{"formula": "hexagonal BN", "sg": "P-6m2, hexagonal", "case": "biaxially strained by -4.5% in the (0001) plane", "xc": "rev-vdW-DF2", "cell length a [Å]": 2.399, "ρ [g cm⁻³]": 2.543, "mean nearest-neighbour (NN) spacing [Å]": 1.385, "min. B–1NN distance [Å]": 1.385, "longest B–neighbour distance in the first coordination sphere [Å]": 1.385, "strain perpendicular to the (0001) plane [%]": -0.253, "measured": "unstrained BN (cubic, zincblende, F-43m): density 3.48 g/cm³ (theoretical density); unstrained BN (α, hexagonal, P-6m2): a = 2.504, c = 6.661 Å"}
{"formula": "cubic ordered Hf0.75Ti0.25N", "sg": "Pm-3m, cubic", "xc": "DFT (PBEsol)", "formation enthalpy [eV per atom]": -1.96}